DFT results

According to DFT (r2SCAN), Sr3GaAl in Pmmn, No. 59 has a volume per atom of 37.7 Å^3/atom.